DFT results

formula, functional, remark, bond dissociation energy D_0 [eV]
dissociation of SnBr4 into SnBr3 and Br in the gas phase, B2GP-PLYP-D3(BJ)//ωB97X-D3(BJ), not checked against measurements, 2.92